First-principles data

Q: What does MACE-MPA-0 (machine-learned potential) give for Rh3Si2 in P-3m1 (+1% biaxial strain in the (0001) plane)?
A: The energy relative to the unstrained structure is 2.553 meV per atom and the average of the two in-plane principal stresses (tension taken as positive) is 2.901 GPa.

Q: What does PET-MAD-S 1.6 (machine-learned potential) give for ZrTiSi<sub>4</sub> in Amm2 ((001)-plane biaxial strain: -0.5%)?
A: The energy relative to the unstrained structure is 0.714 meV per atom and the average of the two in-plane principal stresses (tension taken as positive) is -1.500 GPa.

Task: estimate the EAM (force field) result for TaMo<sub>5</sub> in Cmmm (under biaxial strain of +2% in the (001) plane, other dimensions fixed).
Answer: energy relative to the unstrained structure 22.13 meV per atom and average of the two in-plane principal stresses (tension taken as positive) 10.58 GPa

Task: estimate the r²SCAN result for Ti<sub>2</sub>SiGeO<sub>8</sub> in Immm ((001)-plane biaxial strain: +1.5%) (remark: doubtful).
Answer: energy relative to the unstrained structure 9.517 meV per atom

Q: What does rSCAN give for a two-dimensional (2D) nanosheet of C (biaxially strained in plane by -3%)?
A: The energy relative to the unstrained structure is 69.30 meV per atom and the mean normal membrane stress (tension positive) is -15.13 N/m.

Q: What does r²SCAN+D3(BJ) give for Ge2CO2 in I-4m2 (+0.5% biaxial strain in the (001) plane)?
A: The energy relative to the unstrained structure is 0.529 meV per atom and the average of the two in-plane principal stresses (tension taken as positive) is 1.509 GPa.

Q: What does CHGNet 0.3.0 (machine-learned potential) give for ZnMn<sub>2</sub>Te<sub>4</sub> in Fd-3m ((111)-plane biaxial strain: -1.5%)?
A: The energy relative to the unstrained structure is 0.935 meV per atom and the average of the two in-plane principal stresses (tension taken as positive) is -0.324 GPa.

Task: estimate the PBE result for KMgH3 in Pm-3m (+1.5% biaxial strain in the (001) plane, other dimensions held).
Answer: energy relative to the unstrained structure 1.519 meV per atom and average of the two in-plane principal stresses (tension taken as positive) 1.192 GPa

Task: estimate the PET-OMAD-S (machine-learned potential) result for bixbyite In2O3 in Ia-3 (-3% biaxial strain in the (001) plane).
Answer: energy relative to the unstrained structure 17.93 meV per atom and average of the two in-plane principal stresses (tension taken as positive) -7.511 GPa

Task: estimate the PBE result for RbF in Fm-3m (-1% uniaxial strain along [110]).
Answer: energy relative to the unstrained structure 0.219 meV per atom and uniaxial stress σ (positive in tension) -0.334 GPa

Q: What does MACE-MPA-0 (machine-learned potential) give for IrWO<sub>5</sub> in Amm2 ((001)-plane biaxial strain: +0.8%)?
A: The energy relative to the unstrained structure is 2.418 meV per atom and the average of the two in-plane principal stresses (tension taken as positive) is 3.462 GPa.

Task: estimate the PBEsol result for cubic BaSnO3 in Pm-3m (-1.5% uniaxial strain along [110]).
Answer: energy relative to the unstrained structure 2.521 meV per atom and uniaxial stress σ (positive in tension) -3.743 GPa

Q: What does GFN1-xTB (tight binding) give for AlGaAsP in Pmm2 ((010)-plane biaxial strain: +1.2%)?
A: The energy relative to the unstrained structure is 2.510 meV per atom and the average of the two in-plane principal stresses (tension taken as positive) is 1.477 GPa.

Task: estimate the MACE-MPA-0 (machine-learned potential) result for MnFeNi2 in P4/mmm (-3% biaxial strain in the (001) plane, other dimensions held).
Answer: energy relative to the unstrained structure 22.67 meV per atom and average of the two in-plane principal stresses (tension taken as positive) -11.22 GPa

Task: estimate the PBE result for cubic AlAs (uniaxial [111] strain of -2%).
Answer: energy relative to the unstrained structure 3.688 meV per atom and uniaxial stress σ (positive in tension) -2.473 GPa

Task: estimate the MACE-MPA-0 (machine-learned potential) result for FeSi-type RuSi ((110)-plane biaxial strain: +0.75%).
Answer: energy relative to the unstrained structure 1.857 meV per atom and average of the two in-plane principal stresses (tension taken as positive) 2.940 GPa

Task: estimate the PET-MAD-S 1.6+D3(BJ) (machine-learned potential) result for MgZn<sub>3</sub>O<sub>4</sub> in P-43m (ε = +3% along [001], all other strain components zero).
Answer: energy relative to the unstrained structure 5.446 meV per atom and uniaxial stress σ (positive in tension) 4.936 GPa

Task: estimate the PBE+D4 result for cubic LaAlO3 in Pm-3m (+2% biaxial strain in the (111) plane).
Answer: energy relative to the unstrained structure 11.51 meV per atom and average of the two in-plane principal stresses (tension taken as positive) 8.524 GPa

Task: estimate the EAM (force field) result for awaruite (Ni<sub>3</sub>Fe) ((001)-plane biaxial strain: -1%).
Answer: energy relative to the unstrained structure 1.149 meV per atom and average of the two in-plane principal stresses (tension taken as positive) -1.728 GPa

Q: What does PET-OMAD-S (machine-learned potential) give for Co<sub>2</sub>Al<sub>5</sub> in P6<sub>3</sub>/mmc ((0001)-plane biaxial strain: +3%)?
A: The energy relative to the unstrained structure is 18.44 meV per atom and the average of the two in-plane principal stresses (tension taken as positive) is 6.883 GPa.

Q: What does PBE give for hexagonal BaCl<sub>2</sub> (uniaxial [0001] strain of -1%)?
A: The energy relative to the unstrained structure is 0.445 meV per atom and the uniaxial stress σ (positive in tension) is -0.361 GPa.

Q: What does MACE-MPA-0+D3(BJ) (machine-learned potential) give for alpha-Sr3P2O8 in R-3m (+2% uniaxial strain along [11-20], other dimensions held)?
A: The energy relative to the unstrained structure is 2.268 meV per atom and the uniaxial stress σ (positive in tension) is 2.727 GPa.

Q: What does PBE give for Pb<sub>2</sub>ZrSnO<sub>6</sub> in R3m (uniaxial [0001] strain of -1.5%)?
A: The energy relative to the unstrained structure is 1.773 meV per atom and the uniaxial stress σ (positive in tension) is -2.334 GPa.

Task: estimate the MACE-MPA-0+D3(BJ) (machine-learned potential) result for YSc4In2N7 in Cm (+3.6% uniaxial strain along [010], other dimensions held).
Answer: energy relative to the unstrained structure 17.49 meV per atom and uniaxial stress σ (positive in tension) 12.37 GPa